Calculated properties

Compound & System & Method & Remark & ΔE vs. Pca2_1 [meV per formula unit] \\
\hline
vacancy-compensated Co-doped HfO2 (monoclinic, P21/c) with 3.12% Co on cation sites and 1.56% vacancies on O sites & stress-free, Hf31CoO63 SQS supercell, one configuration & DFT (LDA) & not checked against measurements & -51.7 \\
antipolar o-HfO2 (Pbca) containing 3.12% Al and 3.12% Gd on a cation basis plus compensating V_O on 1.56% of the O sublattice & stress-free, Hf30AlGdO63 SQS supercell, one configuration & DFT-r2SCAN & not checked against measurements & -15.1 \\
antipolar o-ZrO2 (Pbca) containing 6.25% Al and 6.25% Gd on a cation basis plus compensating V_O on 3.12% of the O sublattice & stress-free, Zr28Al2Gd2O62 SQS supercell, one configuration & DFT-PBEsol & not checked against measurements; a more distorted form of the stress-free polar phase is lower & -20.0 \\
(Nb, N)-codoped ZrO2 in the antipolar Pbca structure (3.12% cation and 1.56% anion substitution, respectively) & stress-free, Zr31NbO63N SQS supercell, one configuration & DFT (LDA) & not checked against measurements & -9.8 \\
monoclinic (P21/c) ZrO2 with Er on 6.25% of the cation sites and compensating vacancies on 1.56% of the O sites & stress-free, one quasi-random Zr30Er2O63 cell & DFT (LDA) & not checked against measurements & -30.5 \\
m-Hf0.5Zr0.5O2 (space group P21/c) with substitutional Al at 12.5% and Ge at 6.25% of cation sites plus charge-compensating vacancies at 3.12% of O sites & stress-free, Hf13Zr13Al4Ge2O62 SQS supercell, one configuration & r²SCAN+rVV10 & not checked against measurements; the polar phase is strongly distorted & -63.5 \\
m-ZrO2 (space group P21/c) with substitutional Y at 3.12% and Sc at 3.12% of cation sites plus charge-compensating vacancies at 1.56% of O sites & stress-free, Zr30YScO63 SQS supercell, one configuration & DFT (LDA) & not checked against measurements & -35.5 \\
antipolar o-HfO2 (Pbca) containing 6.25% Gd and 3.12% Si on a cation basis plus compensating V_O on 1.56% of the O sublattice & stress-free, Hf29Gd2SiO63 SQS supercell, one configuration & DFT (LDA) & not checked against measurements & -13.6 \\